[r2SCAN with semicore states] amorphous In-Ga-Zn oxide (In:Ga:Zn = 10:1:1), O atom (bonded to 2 In and 2 Zn at 2.02 to 2.20 Å), defect-free, quenched sample 3 (remark: such values missed their lab check; a learned potential made the glass; the sign means little, as η is near 1): quadrupole coupling C_Q of ¹⁷O = 2.44 MHz
[DFT-LDA] rutile-based superlattice of TiO2 and GeO2 layered parallel to the (001) plane, C2/m phase, 5/1 cation-layer periodicity, no external stress, ideal rutile frame with a ≤ b (remark: the same calculation in PBEsol on the r2SCAN+rVV10 structure missed its lab check): optical permittivity along a = 6.77, optical permittivity along b = 6.77, optical permittivity along c = 8.01
[PBE0-D3(BJ)//ωB97X-D3(BJ)] formation of the Ta(NH2)⁺/O⁻ ion pair in electron collisions with free TaO(NH2) molecules (remark: not checked against measurements; a ground state's spin is unsure): thermochemical threshold energy at 0 K = 13.29 eV
[rev-vdW-DF2] Ag(111) (clean surface), ordered monolayer of the phosphonic acid C18H39O3P (R-PO(OH)2 → RPO3H* + ½ H2, R = octadecyl), molecular coverage 4.63 nm⁻², 1 per periodic cell (remark: this kind of calculation missed its lab check): monolayer thickness (from the uncoated surface's top atom to the molecules', not counting H) = 21.3 Å